GdRh3B2 [P6/mmm] by r²SCAN -> volume-normalised absorption cross-section of a small spherical particle in water over 400–700 nm 17 μm²/μm³, volume-normalised absorption cross-section of a small spherical particle in water over 700–1350 nm 4.5 μm²/μm³
bonattite (CuSO₄·3H₂O) by r2SCAN+U -> average spin moment per Cu atom including induced moments 1 Bohr magnetons